* FeTa₃S₆ (P6₃22): r²SCAN F_vib including zero-point energy at 50 K 46 meV/atom, F_vib including zero-point energy at 100 K 43 meV/atom, F_vib including zero-point energy at 200 K 31 meV/atom, F_vib including zero-point energy at 298 K 9 meV/atom, F_vib including zero-point energy at 600 K -99 meV/atom, F_vib including zero-point energy at 1000 K -299 meV/atom
* SrAuF₄ (I4/mcm): r²SCAN F_vib including zero-point energy at 50 K 39 meV/atom, F_vib including zero-point energy at 100 K 35 meV/atom, F_vib including zero-point energy at 200 K 18 meV/atom, F_vib including zero-point energy at 298 K -9 meV/atom, F_vib including zero-point energy at 600 K -133 meV/atom, F_vib including zero-point energy at 1000 K -355 meV/atom
* Cs₂SeBr₄Cl₂ (I4/mmm): r²SCAN+rVV10 F_vib including zero-point energy at 50 K 18 meV/atom, F_vib including zero-point energy at 100 K 10 meV/atom, F_vib including zero-point energy at 200 K -22 meV/atom, F_vib including zero-point energy at 298 K -64 meV/atom, F_vib including zero-point energy at 600 K -240 meV/atom, F_vib including zero-point energy at 1000 K -532 meV/atom
* YIr₃B₂ (P6/mmm): r²SCAN F_vib including zero-point energy at 50 K 44 meV/atom, F_vib including zero-point energy at 100 K 40 meV/atom, F_vib including zero-point energy at 200 K 23 meV/atom, F_vib including zero-point energy at 298 K -4 meV/atom, F_vib including zero-point energy at 600 K -127 meV/atom, F_vib including zero-point energy at 1000 K -347 meV/atom
* MgWO4 (P2/c): r²SCAN F_vib including zero-point energy at 50 K 75 meV/atom, F_vib including zero-point energy at 100 K 74 meV/atom, F_vib including zero-point energy at 200 K 66 meV/atom, F_vib including zero-point energy at 298 K 51 meV/atom, F_vib including zero-point energy at 600 K -28 meV/atom, F_vib including zero-point energy at 1000 K -187 meV/atom
* Ba₃Bi₂RuO₉ (P-1): r²SCAN F_vib including zero-point energy at 50 K 44 meV/atom, F_vib including zero-point energy at 100 K 40 meV/atom, F_vib including zero-point energy at 200 K 24 meV/atom, F_vib including zero-point energy at 298 K -2 meV/atom, F_vib including zero-point energy at 600 K -122 meV/atom, F_vib including zero-point energy at 1000 K -339 meV/atom
* SrGd2O4 (Fd-3m): r²SCAN F_vib including zero-point energy at 50 K 50 meV/atom, F_vib including zero-point energy at 100 K 47 meV/atom, F_vib including zero-point energy at 200 K 35 meV/atom, F_vib including zero-point energy at 298 K 13 meV/atom, F_vib including zero-point energy at 600 K -92 meV/atom, F_vib including zero-point energy at 1000 K -289 meV/atom
* BiSc₂IrO₈ (Cmmm): r²SCAN F_vib including zero-point energy at 50 K 67 meV/atom, F_vib including zero-point energy at 100 K 66 meV/atom, F_vib including zero-point energy at 200 K 58 meV/atom, F_vib including zero-point energy at 298 K 43 meV/atom, F_vib including zero-point energy at 600 K -40 meV/atom, F_vib including zero-point energy at 1000 K -205 meV/atom